the Bethe-Salpeter equation for an X-ray absorption spectrum (on r2SCAN's bands) gives monoclinic HgPdP<sub>2</sub>O<sub>7</sub> [C2/c, monoclinic] a BSE absorption cross-section at the first P K-edge peak of 0.70 Mb. the Bethe-Salpeter equation for an X-ray absorption spectrum (on r2SCAN's bands) gives Hg2Ge2AsP3 [C2] (remark: at one of P's 2 sites) a BSE absorption cross-section at the first P K-edge peak of 0.35 Mb. the Bethe-Salpeter equation for an X-ray absorption spectrum (on r2SCAN's bands) predicts that triclinic CaH<sub>4</sub>P<sub>2</sub>O<sub>8</sub> [P-1, triclinic] (remark: at one of P's 2 sites) has a BSE absorption cross-section at the first P K-edge peak of 1.03 Mb. the Bethe-Salpeter equation for an X-ray absorption spectrum (on r2SCAN's bands) predicts that Mg2GaPN4 [Pc] has a BSE absorption cross-section at the first P K-edge peak of 0.67 Mb. the Bethe-Salpeter equation for an X-ray absorption spectrum (on r2SCAN's bands) gives monoclinic SiP<sub>2</sub>O<sub>7</sub> (remark: at one of P's 2 sites) a BSE absorption cross-section at the first P K-edge peak of 1.12 Mb. the Bethe-Salpeter equation for an X-ray absorption spectrum (on r2SCAN's bands) gives B3 AlP a BSE absorption cross-section at the first P K-edge peak of 0.29 Mb. the Bethe-Salpeter equation for an X-ray absorption spectrum (on r2SCAN's bands) predicts that monoclinic ZnSnSbP [Cc, monoclinic] has a BSE absorption cross-section at the first P K-edge peak of 0.24 Mb. the Bethe-Salpeter equation for an X-ray absorption spectrum (on r2SCAN's bands) predicts that monoclinic Pb<sub>2</sub>P<sub>2</sub>Se<sub>6</sub> [P2<sub>1</sub>/c, monoclinic] has a BSE absorption cross-section at the first P K-edge peak of 0.73 Mb. the Bethe-Salpeter equation for an X-ray absorption spectrum (on r2SCAN's bands) predicts that tetragonal ordered Mg<sub>0.5</sub>Zn<sub>0.5</sub>SiP<sub>2</sub> [I-4, tetragonal] has a BSE absorption cross-section at the first P K-edge peak of 0.24 Mb. the Bethe-Salpeter equation for an X-ray absorption spectrum (on r2SCAN's bands) gives monoclinic Cs<sub>2</sub>SrP<sub>2</sub>O<sub>7</sub> [C2/c, monoclinic] a BSE absorption cross-section at the first P K-edge peak of 0.68 Mb. the Bethe-Salpeter equation for an X-ray absorption spectrum (on r2SCAN's bands) predicts that GaAl3P4 [P-43m] has a BSE absorption cross-section at the first P K-edge peak of 0.27 Mb. the Bethe-Salpeter equation for an X-ray absorption spectrum (on r2SCAN's bands) gives monoclinic Mg<sub>3</sub>Ga<sub>2</sub>P<sub>4</sub> [C2/c, monoclinic] (remark: at one of P's 2 sites) a BSE absorption cross-section at the first P K-edge peak of 0.24 Mb. the Bethe-Salpeter equation for an X-ray absorption spectrum (on r2SCAN's bands) predicts that tetragonal LaZnPO [P4/nmm, tetragonal] has a BSE absorption cross-section at the first P K-edge peak of 0.23 Mb. the Bethe-Salpeter equation for an X-ray absorption spectrum (on r2SCAN's bands) gives RbAlP [C2/m] a BSE absorption cross-section at the first P K-edge peak of 0.24 Mb. the Bethe-Salpeter equation for an X-ray absorption spectrum (on r2SCAN's bands) predicts that orthorhombic P<sub>2</sub>O<sub>5</sub> [Fdd2, orthorhombic] has a BSE absorption cross-section at the first P K-edge peak of 1.27 Mb.